First-principles data

| formula | symmetry | measured | functional | atomisation energy per atom including spin-orbit effects [eV per atom] |
|---|---|---|---|---|
| α-WO3 | P4/ncc | WO3 (P21/c): cohesive energy = 2439.8 kJ/mol (atomisation enthalpy at 298 K) | r2SCAN | 6.32 |